Computed values

1. the first transition state in the aqueous cleavage of the Si-Si bond of SiH(SiH3)2-SiH3 (a cluster model of silicon) by OH⁻, 4 further explicit waters, etchant at 1 mol/L, associative path; at this point: Si-O forms: ωB97M-V/SMD//B3LYP-D4 WBI of the Si–Si bond to the leaving group 0.98, IAO-derived charge of the silicon center 0.17 e, leaving-silicon IAO charge 0.39 e, WBI of the forming Si–O bond 0.23
2. monoclinic ZrO₂ (space group P2₁/c), yttrium–germanium complex (Y_{Zr}–Ge_{Zr}), most stable configuration of each charge state: DD-r2SCAN (remark: the pair may not be bound; not checked against measurements) lowest principal value of the elastic dipole tensor for q = -3, EF = E_VBM (positive = expansive) 16.3 eV, intermediate principal value of the elastic dipole tensor (positive = expansive) for charge state -3, Fermi level at the VBM 18.8 eV, P1 in the -3 charge state for EF = Ev (elastic dipole principal values ordered P1 ≥ P2 ≥ P3, positive for dilatation of the crystal) 32.1 eV
3. reaction Ru(EtCp)(dmpd)* → Ru(CH3C(CH)CHC(CH2)CH3)(EtCp)* + H* on Ru(10-15) precovered with 1.2 (EtCp) per nm², 1.69 nm² cell, dmpd: 2,4-dimethylpentadienyl: harmonic transition-state theory on optB88-vdW//rev-vdW-DF2 (remark: the same calculation in rev-vdW-DF2 missed its lab check on clean surfaces' barriers; may be too fast, as any rise to the separated fragments isn't counted) log₁₀ of the forward rate constant kf (s⁻¹) at 200 °C 9.7, log₁₀ of the forward rate constant kf (s⁻¹) at 300 °C 10.2, log₁₀ of the forward rate constant kf (s⁻¹) at 400 °C 10.6, log10 of the reactive sticking probability at 300 °C, assuming no blocking by the layer 0.0
4. aqueous conversion of [Ce(C2F3O2)(H2O)8]²⁺ (tricapped trigonal prismatic, doublet, ligand bound by 1 carboxyl O) to [Ce(C2F3O2)(H2O)7]²⁺ (square antiprismatic, doublet, ligand bound by 1 carboxyl O), balanced by liquid water; ligand, in any protonation state: trifluoroacetate: ωB97M-V/SMD//B3LYP-D4 with 12 explicit outer waters and a learned potential's vibrations (remark: not checked against measurements; unsure by about 10 kJ/mol) standard Gibbs free energy change at 25 °C 10.0 kJ mol⁻¹
5. monoclinic HfO₂ (space group P2₁/c), tin–niobium complex (Sn_{Hf}–Nb_{Hf}), charge -2, spin 1/2, about C1 symmetry, nucleus: Nb with 7 O at 1.95 to 2.28 Å, part of the defect and with the most spin: HSE06 hybrid DFT (remark: transition-metal guests' couplings missed their lab check; the orbital term is left out, and may be large) dipolar ⁹³Nb hyperfine coupling T (A∥ = A_iso + 2T) -102 MHz
6. a-InGaZnO (In:Ga:Zn = 2:3:1), In atom (bonded to 6 O; to 5 O without the defect; 2.93 Å from the defect) at interstitial H (charge -1; as a hydroxyl; nearest metals Ga at 2.4 Å, Ga at 2.5 Å, In at 2.6 Å, Ga at 2.7 Å and In at 2.9 Å): r2SCAN meta-GGA (remark: not checked against measurements; a learned potential made the glass; it may ionize in a larger cell; metals trap two of the electrons, and in HSE06 such forms are almost never as stable as charge +1; without the cell's charged background, about 0.2 eV higher per unit of positive charge; with the core hole its sign may differ) ΔEB(In 1s, initial state) with respect to the pristine-film In average 0.27 eV, initial-state In 1s core-level binding energy shift relative to the same atom in the defect-free structure 0.04 eV
7. BN (space group F-43m), magnesium–carbon complex (Mg_{B}–C_{B}), charge -2, C1 symmetry, local vibrational mode: the only one: r2SCAN meta-GGA (remark: may lie within the host's longitudinal optical band) harm. freq. 1349 cm⁻¹
8. Ir(111) with no preadsorbed species, band of the symmetric N-C stretch of CH3 bonded to N (one mode per cell) at the reacting site before the step SiMe3* → SiMe2* + Me* (earlier: SiMe3(NMe2) dissociates at its bond to NMe2), slab model with a cell area of 1.0 nm²: rev-vdW-DF2 (remark: such values missed their lab check in r2SCAN+rVV10) harm. freq. 889 cm⁻¹
9. Nb_4 cluster on uncovered β-Si₃N₄(0001), lowest-energy non-flat-lying structure: r2SCAN+rVV10 (remark: an atom lies within the surface; the surface is metastable, as it has a lower form) minimum intra-cluster Nb-Nb bond length 2.56 Å, d_min(N_surf) 2.15 Å, net Bader charge of the cluster 3.30 e, Hirshfeld-partitioned net spin moment on the supported cluster 0.0 μB, binding energy of the cluster to the surface, relative to the free cluster in the same frozen geometry (positive if bound) 15.38 eV
10. alpha-quartz SiO2 (space group P3221), Cd on Si's site, charge +1, spin 3/2, about C1 symmetry, nucleus: O with 2 Si at 1.61 to 1.63 Å, 5.04 Å from the atom with the most spin: HSE06 hybrid DFT (remark: a lower, rearranged state exists) ¹⁷O isotropic hyperfine coupling constant -2.61 MHz, axial component of the ¹⁷O hyperfine tensor, (A∥ − A_iso)/2 -6.42 MHz, oxygen-17 quadrupole coupling constant (QCC) -5.00 MHz, asymmetry parameter η 0.63, local spin population from Voronoi analysis 0.102 electrons, s contribution to the site's PAW-sphere spin magnetisation 0.002 electrons
11. amorphous In-Ga-Zn oxide (In:Ga:Zn = 1:4:1), 12 non-hydroxyl O atoms (those within 4 Å of the defect) at interstitial H (charge -1; as a hydroxyl; nearest metals Ga at 2.2 Å, Ga at 2.7 Å, Ga at 2.7 Å, Ga at 2.8 Å and In at 3.0 Å): r2SCAN meta-GGA (remark: not checked against measurements; a learned potential made the glass; metals trap two of the electrons, and in HSE06 such forms are almost never as stable as charge +1; includes a lasting rearrangement of the glass; without the cell's charged background, about 0.2 eV higher per unit of positive charge) mean initial-state O 1s core-level shift (CLS) in binding energy vs. the same atoms without the defect -0.05 eV
12. reaction Ni(iPr-dad)2(g) + 12 HCOOH(g) → Ni(s) + 4 HCN(g) + 24 CO(g) + 26 H2(g), iPr-dad: 1,4-diisopropyl-1,4-diazabutadiene: r2SCAN+rVV10//rev-vdW-DF2 (remark: this method missed its lab check, putting depositions too far uphill) ΔE_elec of reaction 43.11 eV, reaction free energy ΔG(T = 200 °C, pi = 1 bar for each gas) 8.85 eV, reaction free energy ΔG(T = 300 °C, pi = 1 bar for each gas) 3.13 eV, reaction free energy ΔG(T = 400 °C, pi = 1 bar for each gas) -2.62 eV
13. periclase (MgO), gold-on-magnesium substitution (Au_{Mg}), total magnetization (μB): 1 for q = +2, 2 for q = +1: DD-r2SCAN (remark: the spin is unsure; a lower electronic state was found; from an extrapolated curve; such barriers missed their lab check, and real ones can be far lower) Eb,p (classical, CC diagram, q = +1 before capture) 0.07 eV
14. the reaction Ni(dmap)2* → Ni(CH3N(CH3)CHCH(CH3)O)(dmap)* + H* on Ni/Si-terminated NiSi(111) precovered with 2.6 N(CH3)2 per nm², 1.54 nm² cell, dmap: 1-dimethylamino-2-propoxide: harmonic transition-state theory on optB88-vdW//rev-vdW-DF2 (remark: the same calculation in rev-vdW-DF2 missed its lab check on clean surfaces' barriers; the layer rearranges into a higher form than its reference, and a lower one may exist; may be too fast, as any rise to the separated fragments isn't counted) log₁₀ of the forward rate constant kf (s⁻¹) at 200 °C -7.6, log₁₀ of the forward rate constant kf (s⁻¹) at 300 °C -4.0, log₁₀ of the forward rate constant kf (s⁻¹) at 400 °C -1.4
15. O interstitial at the SiO₂/Si₀.₇₅Ge₀.₂₅(110) interface (Si₀.₇₅Ge₀.₂₅ strained to Si), 3.3 Å deep in the amorphous SiO₂ measured from interface #1, number of Si bonds 2 for charge 0 e and 2 for charge -2 e: TASK (remark: one site in one model; its rebonding leaves an atom further out short of a bond; the same calculation in HSE06 missed its lab check) Et − Ev (0/-1), Si₀.₇₅Ge₀.₂₅ 0.23 eV
16. amorphous In-Ga-Zn oxide (In:Ga:Zn = 3:2:1), O atom (bonded to 3 In and 1 Ga; 3.10 Å from the defect) at an O vacancy holding one H (charge +1; as H on metal; the missing O was bonded to 4 In; nearest metals In at 2.0 Å, In at 2.2 Å, In at 2.2 Å, In at 2.3 Å and Ga at 3.3 Å): r2SCAN meta-GGA (remark: such values missed their lab check; a learned potential made the glass; the sign means little, as η is near 1) ¹⁷O quadrupole coupling C_Q (eQV_zz/h) 2.12 MHz, electric field gradient asymmetry parameter 0.94
17. amorphous In-Ga oxide (In:Ga = 1:2), O atom (neighbours Ga at 1.81 Å (which has 4 O), Ga at 1.95 Å (5 O), In at 2.22 Å (6 O); 2.66 Å from the defect) at an O vacancy (charge 0; the missing O was bonded to 1 In and 3 Ga; nearest metals Ga at 1.6 Å, Ga at 1.7 Å, Ga at 2.3 Å, In at 2.7 Å and Ga at 3.2 Å): HSE06 on r2SCAN geometries (remark: such values missed their lab check; a learned potential made the glass; the sign means little, as η is near 1) ¹⁷O quadrupole coupling C_Q (eQV_zz/h) -4.26 MHz, electric field gradient asymmetry parameter 0.90
18. V_O in a-In-Si-Zn-O (In:Si:Zn = 3:1:2), electron chemical potential at the CBM, ½O₂ as the reservoir: HSE06 (relaxed in HSE06) (remark: a learned potential made the glass; not checked against measurements; some of its traps are shallow in r2SCAN, and may ionise in a larger cell) site-to-site variation (standard deviation) of ΔHf for the defect with charge 0 0.72 eV
19. amorphous gallium-zinc oxide (5:1 Ga:Zn), Zn atom (bonded to 4 O and 1 H; to 4 O without the defect; 2.15 Å from the defect) at an O vacancy with one H 3.9 Å away (charge -1; as H on metal; the missing O was bonded to 2 Ga and 2 Zn; the metals nearest to the vacant site are Ga at 1.4 Å, Ga at 1.7 Å, Ga at 2.1 Å, Ga at 3.0 Å and Ga at 3.6 Å): r2SCAN meta-GGA (remark: such values missed their lab check; a learned potential made the glass; metals trap two of the electrons) QCC C_Q for Zn-67 26.1 MHz, electric field gradient asymmetry parameter 0.62
20. free-standing (011) slab of polar orthorhombic (Pca21) Hf₀.₅Zr₀.₅O₂ with 8 cation layers, polar axis: c, ordering: alternate Hf and Zr planes, adsorbate loading per face: 3 HCl per 37 Å²: LDA on r2SCAN+rVV10 geometries (remark: not checked against measurements; includes the effect of the field from its faces' net charge; the bare film is only metastable; it may have no barrier to the lower form; only metastable) ΔE per adsorbed HCl with respect to the clean film (negative when adsorption is favored) -1.749 eV
21. Nb substituting for Al at the Σ5 (310)[001] symmetric tilt grain boundary in CsCl-type RhAl, one solute atom per 0.84 nm²: RPBE (remark: not checked against measurements) energy change on moving the solute from a substitutional site in bulk RhAl to the most stable segregation site -0.94 eV
22. SiH3SiHSiH3 adsorbed on Co/Si-terminated CoSi(100) precovered with 13.7 Si per nm², 1.17 nm² cell: rev-vdW-DF2 (remark: this method missed its lab check on clean surfaces) E_f (vs. SiH₄(g), H₂(g)) -1.02 eV, change in E_ads with respect to the pristine surface (positive = less strongly bound) 2.48 eV
23. the reaction HCOOH* → HCO* + OH* on Mo(321) precovered with 1.2 C6H6 per nm², 1.67 nm² cell: r2SCAN+rVV10//rev-vdW-DF2 (remark: not checked against measurements) ΔEr (each adsorbed species calculated separately) -1.83 eV
24. interstitial atom of Mo sitting inside the free-standing MoSi₂N₄ monolayer: r2SCAN+rVV10 (remark: the same atoms are lower as another defect; not checked against measurements) formation energy of the neutral defect relative to bulk bcc Mo 8.46 eV